Formula; Symmetry; System; Theory; Remark; Directionally averaged hole effective mass (harmonic mean) [m0]
C22H12N2O2S; P-1; at 1 GPa; r²SCAN+D3(BJ); doubtful; 5.455